Crystal  Symmetry  Method  Remark  Calculated smallest direct gap [eV]
NdTaO4  #13  hybrid DFT (HSE06)  4f levels left out  5.96